compound & space group & system & functional & remark & result \\
\hline
amorphous In-Ga-O with In:Ga = 1:1 & - & O atom (bonded to 3 In and 1 Ga; 3.07 Å from the defect) at an O vacancy (charge 0; the missing O was bonded to 3 In and 1 Ga; nearest metals In at 1.7 Å, Ga at 1.8 Å, In at 2.2 Å, In at 2.6 Å and Ga at 3.0 Å) & DFT-r2SCAN & such values missed their lab check; a learned potential made the glass & quadrupole coupling C_Q of ¹⁷O 3.60 MHz; field-gradient asymmetry η 0.72 \\
α-AlF$_{3}$(01$\bar{1}$2) (CN = 5 site) & - & reaction Al(OH)2* + F* + H2O(g) → Al(OH)3* + HF(g) at a top Al atom (originally bonded to 5 F), cell area 1.92 nm² & rev-vdW-DF2//r2SCAN+rVV10 & not checked against measurements & reaction energy of the ligand's uptake 0.43 eV \\
hexagonal CdSe & - & lead incorporated on the cadmium sublattice & r2SCAN+rVV10 with HSE06 band edges & a further charge may be stable; a charge may not be stable & highest stable charge 2 e \\
decomposition of surface-bound CH$_{3}$N(CH$_{3}$)CH$_{2}$CHNCH to surface-bound N(CH$_{3}$)$_{2}$ and CH$_{2}$CHNCH on aluminum-terminated NiAl(100) & - & - & rev-vdW-DF2 & this method missed its lab check & activation barrier from the adsorbed reactant 0.78 eV \\
clean (100) surface of MgO & - & surface Mg atom (bonded to 4 O, and to F of the adsorbate; 0.1 Å below the adsorbate-free surface's top heavy atom; one of 2 alike) beside the adsorbed product of the step WF6 → WF5* + F*, adsorbed at an areal density of 0.71/nm² & r2SCAN+rVV10 & the product may have lower forms & shortest bond length Mg-O 2.00 Å; longest bond length Mg-O 2.07 Å; bond length Mg-F (to the adsorbate) 2.15 Å \\
hydroxylated monoclinic ZrO2(001), with 7.5 bridging OH per nm² & - & C atom (in C3H9Si; bonded to 3 H and Si; one of 3 alike) of the adsorbed product of the step O-H* + SiMe3(NMe2) → O-SiMe3* + HNMe2, coverage 0.93 per nm² & r2SCAN ΔSCF on r2SCAN+rVV10 geometries & not checked against measurements; the product may have lower forms & core-level C 1s binding-energy shift (relative to C bonded to 3 H and Si in gaseous SiMe3(NMe2)) -0.75 eV; initial-state part of the C 1s shift (relative to C bonded to 3 H and Si in gaseous SiMe3(NMe2)) 0.26 eV; final-state (screening) part of the C 1s shift (relative to C bonded to 3 H and Si in gaseous SiMe3(NMe2)) -1.01 eV \\
exit-channel complex of the gas-phase WCl$_{5}$ + Si(OSiH$_{3}$)$_{3}$ → WCl$_{4}$ + SiCl(OSiH$_{3}$)$_{3}$ reaction & - & triplet; second reactant: a molecular model of an E′ centre, which is a threefold Si with an unpaired electron; surface modeled: silica & ωB97M-V//ωB97X-D3(BJ) & not checked against measurements; strong spin-orbit coupling is left out & enthalpy at 298 K relative to the separated reactants -304.7 kJ/mol \\
beta-Si$_{3}$N$_{4}$ & P6$_{3}$/m & boron incorporated on the silicon sublattice paired with a silicon-on-nitrogen antisite defect, charge +1, spin 1/2, on the N site with 3 Si at a mean 1.73 Å, about C1 symmetry, nucleus: N with 1 B at 1.55 Å and 2 Si at 1.74 to 1.75 Å, 2.54 Å from the atom with the most spin & r2SCAN on HSE06 geometries & - & quadrupole coupling eQVzz/h of ¹⁴N -1.93 MHz; net spin on the atom (in its Voronoi cell) 0.120 electrons \\
reaction NH$_{3}$* + I* → NH$_{2}$* + HI* on Si-terminated Mo$_{5}$Si$_{3}$(110) & - & - & harmonic transition-state theory on RPBE//rev-vdW-DF2 & - & log10 of the forward rate constant in s⁻¹ (200 °C, per site at unit coverages) -6.5; log10 of the forward rate constant in s⁻¹ (300 °C, per site at unit coverages) -3.2; log10 of the forward rate constant in s⁻¹ (400 °C, per site at unit coverages) -0.8; log10 of the backward rate constant in s⁻¹ (300 °C, per site at unit coverages) 7.3 \\
*CH$_{3}$CH$_{2}$I → *C$_{2}$H$_{5}$ + *I on PF$_{3}$*-precovered Ir(111), 2.9 PF$_{3}$* nm⁻² & - & A = 1.03 nm² & harmonic transition-state theory on RPBE//rev-vdW-DF2 & any barrier to entering the layer is left out & log10 of the reaction probability per collision from the gas (300 °C, if the layer doesn't block it) -10.5 \\
amorphous Ga-Zn-O with Ga:Zn = 1:2 & - & O atom (bonded to 1 Ga and 3 Zn; 3.16 Å from the defect) at an O vacancy with one H 2.6 Å away (charge -1; as H on metal; the missing O was bonded to 4 Zn; the metals nearest to the vacant site are Zn at 1.5 Å, Zn at 1.6 Å, Zn at 1.8 Å, Zn at 2.1 Å and Zn at 3.5 Å) & DFT-r2SCAN & not checked against measurements; a learned potential made the glass; metals trap two of the electrons, and in HSE06 such forms are almost never as stable as charge +1; without the cell's charged background, about 0.2 eV higher per unit of positive charge; with the core hole its sign may differ & initial-state O 1s binding-energy shift (relative to its element's mean in the defect-free film) 0.38 eV; initial-state O 1s binding-energy shift (relative to the same atom without the defect) -0.06 eV \\
metathesis reaction Co(CH$_{2}$CHCH$_{2}$)(CO)$_{3}$ + BCl$_{3}$ → CoCl(CO)$_{3}$ + BCl$_{2}$CH$_{2}$CHCH$_{2}$ in the gas phase & - & - & r2SCAN-D4//ωB97X-D3(BJ) & not checked against measurements; part of the path wasn't followed, so the barrier may be higher & transition-state enthalpy at 298 K (relative to the separated reactants, singlet path, step 1 of 2) 99.5 kJ/mol \\